Calculated properties

Q: What does r2SCAN+rVV10 give for the reaction Si-Si + H2S → Si-SH + H-Si of one molecule with one Si-Si bond in amorphous SiC:H dielectric whose H atomic fraction is 42% (represented by Si<sub>40</sub>C<sub>44</sub>H<sub>60</sub>) (at one 2.39 Å bond picked as typical, with the attacked Si bonded to 1 H, 2 C and 1 Si, and the leaving Si to 2 C and 2 Si at angles of 95°, 115° and 130° to the bond, with the molecule beside it, before it reacts) (remark: the glass is a bond-switching model)?
A: The net atomic charge on the attacked Si (Bader) is 2.04 e, the Bader charge q(Si) of the leaving atom is 1.65 e, the Bader charge of the sulfur from the molecule is 0.05 e and the transferred-H Bader charge is -0.03 e.

Q: What does r2SCAN+rVV10 give for the reaction Si-H + NH3 → Si-NH2 + H2 of one molecule with one Si-H bond in hydrogenated amorphous silicon, with 10% H (modelled as H12Si108) (at one 1.5 Å bond picked as typical, with the attacked Si bonded to H at 1.50, Si at 2.35, Si at 2.36 and Si at 2.36 Å, and the leaving H to 1 Si, in the product) (remark: a learned potential made the glass)?
A: The net atomic charge on the attacked Si (Bader) is 0.95 e and the Bader charge of the nitrogen from the molecule is -1.64 e.

Task: estimate the r2SCAN+rVV10 result for the reaction Si-C + HCl → Si-Cl + H-C of one molecule with one Si-C bond in Si<sub>40</sub>O<sub>40</sub>N<sub>18</sub>C<sub>10</sub>H<sub>14</sub> model of amorphous SiOCN with 11 at.% hydrogen (at one 2.02 Å bond picked as typical, with the attacked Si bonded to 2 O and 2 C, and the leaving C to 4 Si at angles of 100°, 110° and 122° to the bond, at the transition state) (remark: the glass is a bond-switching model; other bonds change too; the highest of 2 saddles).
Answer: net atomic charge on the attacked Si (Bader) 3.10 e, Bader charge q(C) of the leaving atom -2.74 e, Bader charge of the chlorine from the molecule -0.76 e and transferred-H Bader charge 0.64 e

Task: estimate the r2SCAN+rVV10 result for the reaction Si-CH3 + H2S → Si-SH + CH4 of one molecule with one Si-CH3 bond in organosilicate glass (SiCOH) with one methyl group to each Si (modelled as Si22C22O33H66) (at one 1.84 Å bond picked for a low transition state, with the attacked Si bonded to 3 O and 1 C, and the leaving C to 3 H and 1 Si at angles of 111°, 111° and 112° to the bond, with the molecule beside it, before it reacts) (remark: the glass is a bond-switching model).
Answer: net atomic charge on the attacked Si (Bader) 3.14 e, Bader charge q(C) of the leaving atom -0.74 e, Bader charge of the sulfur from the molecule 0.00 e and transferred-H Bader charge 0.03 e